formula, symmetry, system, method, remark, net spin moment of the cell [μB], largest spin moment on one atom [μB]
Ba3O9Ti2Zr, Amm2, "P_O (next to 2 Ti), with 11.1% phosphorus", PBEsol, doubtful, 0.059, 0.018
C3GeO8, C2, "N_O (site 4 of 4), with 12.5% nitrogen", PBE, -, 1, 0.569
O4SiTi, C2, "N_O (site 5 of 5), with 12.5% nitrogen", LDA, -, 1, 0.674
In2N5Sc3, R-3m, "neutral v_N (site 3 of 3), supercell of 30 atoms", PBEsol, doubtful, 0.398, 0.055
AsBr3Cl2Mg4, P31m, "Te_Br, on 1 of 9 sublattice sites", r2SCAN, -, 0.998, 0.480
GaInO3 II, -, "neutral v_Ga, supercell of 30 atoms", revPBE, -, 3, 0.531
Al3GaN4, P-43m, "neutral v_Ga, supercell of 32 atoms", PBEsol, -, 3, 0.420
Bi2Sb2SeTe5, -, "neutral Te_Sb (next to 6 Te) in a sheet, supercell of 20 atoms", RPBE, doubtful, 0.236, 0.052